the gas-phase dissociative electron attachment e⁻ + Se(OMe) → Se + OCH3⁻ was studied in PBE0-D3(BJ)//ωB97X-D3(BJ) (remark: not checked against measurements), where its thermochemical threshold energy at 0 K equals 0.94 eV.

Within r2SCAN-D4//ωB97X-D3(BJ), e + VOCl3 → Cl + VOCl2+ + 2e (dissociative ionization, gas phase) (remark: not checked against measurements) is found to have a thermochemical threshold energy at 0 K of 13.24 eV.

Within B2GP-PLYP-D3(BJ)//ωB97X-D3(BJ), the gas-phase dissociative ionization e⁻ + GeMeCl3 → GeCl3 + CH3⁺ + 2 e⁻ (remark: not checked against measurements) is found to have a thermochemical threshold energy at 0 K of 13.11 eV.

the gas-phase dissociative ionization e⁻ + Zr(NMe2)(OH)3 → Zr(OH)3⁺ + NMe2 + 2 e⁻ was studied in PBE0-D3(BJ)//ωB97X-D3(BJ) (remark: not checked against measurements), where its thermochemical threshold energy at 0 K equals 9.88 eV.

Within PBE0-D3(BJ)//ωB97X-D3(BJ), dissociative electron ionisation of an isolated CdI2 molecule giving neutral CdI, I⁺ and 2 outgoing electrons (remark: not checked against measurements) is found to have a thermochemical threshold energy at 0 K of 13.23 eV.

the gas-phase DEA reaction e⁻ + ReS → Re + S⁻ was studied in CCSD(T)//ωB97X-D3(BJ) (remark: not checked against measurements; a ground state's spin is unsure), where its thermochemical threshold energy at 0 K equals 1.56 eV.

Within r2SCAN-D4//ωB97X-D3(BJ), e + SeHF → H + SeF+ + 2e (dissociative ionization, gas phase) (remark: not checked against measurements) is found to have a thermochemical threshold energy at 0 K of 12.76 eV.

Within PBE0-D3(BJ)//ωB97X-D3(BJ), the gas-phase dissociative electron attachment e⁻ + SiH(OMe)2 → SiH(OMe) + OCH3⁻ (remark: not checked against measurements) is found to have a thermochemical threshold energy at 0 K of 1.92 eV.

the gas-phase dissociative ionization e⁻ + SiCl3(NHtBu) → SiCl3⁺ + NHtBu + 2 e⁻ was studied in r2SCAN-D4//ωB97X-D3(BJ) (remark: not checked against measurements), where its thermochemical threshold energy at 0 K equals 12.10 eV.

Within PBE0-D3(BJ)//ωB97X-D3(BJ), the gas-phase dissociative electron attachment e⁻ + Ta(NtBu)Cl → TaCl⁻ + NtBu (remark: not checked against measurements; includes a large, rough spin-orbit shift) is found to have a thermochemical threshold energy at 0 K of 4.74 eV.

e + CH3CCl3 → Cl + CH3CCl2+ + 2e (dissociative ionization, gas phase) (parent molecule: 1,1,1-trichloroethane) was studied in PBE0-D3(BJ)//ωB97X-D3(BJ), where its thermochemical threshold energy at 0 K equals 10.68 eV.

Within CCSD(T)//ωB97X-D3(BJ), the gas-phase electron-impact dissociative ionization Cu(OAc) + e⁻ → Cu⁺ + OAc + 2e⁻ (remark: not checked against measurements) is found to have a thermochemical threshold energy at 0 K of 11.43 eV.